| formula | symmetry | system | method | remark | result | experiment |
|---|---|---|---|---|---|---|
| Ag2HgSiS3Te | Cm | (010) slab, 4.0 Å thick film | hybrid DFT (HSE06) | - | surface energy 0.3 J/m² | - |
| Hf2V3Rh | R-3m | Zr substituting for Hf, 1 in 8 | DFT (r2SCAN) | - | substitution energy 0.1 eV | - |
| La5Ni5Cu2 | C2/m | Y_{La} defect (11-fold site), 1-in-15 replacement | DFT (r2SCAN) | - | density of states within about 0.4 eV of the Fermi level 0.663 states/eV per atom | - |
| Ag2PdO2 | C2/m | (110) slab, 11.3 Å thick film | mBEEF | - | electron affinity 5.2 eV | - |
| Sr6RhSb2 | - | thin film exposing the (10-10) face, thickness t ≈ 8 Å (ordered-cell indices) | HISS+SOC | - | work function 2.6 eV | - |
| NbRu3Ge2 | P4/mmm | neutral Ge vacancy, 24-atom cell | DFT-PBEsol | - | density of states within about 0.4 eV of the Fermi level 0.633 states/eV per atom | - |
| BaZnO2 (barium zincate) | Pna2_1 | (100) slab, 6.3 Å thick film | hybrid DFT (HSE06) | - | mean distance to the nearest neighbour 2.011 Å; distance between the film's outermost nuclei 5.844 Å; shortest distance between two atoms 1.829 Å | - |
| As2O3 | - | neutral O vacancy (site 2 of 3) in a sheet, 20-atom cell | DFT (r2SCAN) | - | electron affinity 2.5 eV | - |
| Heusler TiCo2Al | - | Pt_{Co} defect, 1-in-16 replacement | DFT (LDA) | doubtful: it includes the strain energy of another functional's geometry | substitution energy -0.3 eV | - |
| ScMoB2 | Amm2 | (010) slab, 9.7 Å thick film | rev-vdW-DF2 | doubtful: it includes the strain energy of another functional's geometry | surface energy 3.3 J/m² | - |
| NaLiC2N2 | Pmc2_1 | - | DFT (LDA) | doubtful | hole mass (harmonic mean over directions) 6.512 m_e | - |
| Rb2ZrBr6 | Fm-3m | (111) slab, 12.3 Å thick film | DFT (r2SCAN) | - | ionization potential 6.7 eV | - |
| NaNiO2 (sodium nickelate) | P2_1/c | (010) slab, 7.5 Å thick film | r²SCAN+rVV10 | - | net magnetic moment 0.2 μB per atom | - |
| In8Te2Se3S3 | Cm | 2D slab, layer count 2 | r²SCAN+D3(BJ) | - | mean distance to the nearest neighbour 2.628 Å; height between the outermost atoms 14.18 Å; mean spacing of the layers 8.513 Å | - |
| Ta3NbZn4 | I4mm | - | mBEEF | - | formation energy 0.2 eV per atom | - |
| 2H-tantalum diselenide | P6_3/mmc | Nb_{Ta} defect, 1-in-8 replacement | r²SCAN+D3(BJ) | doubtful: the cells may differ in a second way, such as a distortion that only some of them made, so their differences needn't come from the stated change | density of states within about 0.4 eV of the Fermi level 0.569 states/eV per atom | - |
| VMn3Te8 | R-3m | 2D slab, 1 layer thick | rVV10 | - | cleavage energy 0.5 J/m² | - |
| Sc2NbSi2 | P4/mbm | Zr_{Sc} defect, 1-in-12 replacement | TM | doubtful: it includes the strain energy of another functional's geometry | substitution energy -0.5 eV | - |
| AgAlTe2 (silver aluminium telluride) | I-42d | Mo_{Al} defect, 1-in-8 replacement | HISS | - | theoretical widest gap near the Fermi level 1.824 eV; theoretical gap between filled and empty levels 1.824 eV; net spin moment of the cell 1 μB; largest spin moment on one atom 0.852 μB | undoped AgAlTe2 (chalcopyrite, I-42d): band gap 2.2 eV |
| PtAuAg2 | C2/m | (010) slab, 8.5 Å thick film | DFT (r2SCAN) | - | surface energy 1.3 J/m² | - |
| SmScSi | I4/mmm | (100) surface, 4.2 Å film | DFT (r2SCAN) | - | density of states within about 0.2 eV of the Fermi level 1.541 states/eV per atom; spin polarisation near the Fermi level 78.56 %; largest spin moment on one atom 5.717 μB | - |
| PbSn4Te5 | I4/m | - | MS0 | doubtful: it includes the strain energy of another functional's geometry | formation energy -0.3 eV per atom | - |
| Sc10Ga3As3 | P-62m | Si_{Ga} defect, 1-in-6 replacement | r²SCAN+SOC | doubtful: it includes the strain energy of another functional's geometry | substitution energy -0.5 eV | - |
| TiNbCN | I4_1md | - | BEEF-vdW | - | density of states within about 0.2 eV of the Fermi level 0.355 states/eV per atom | - |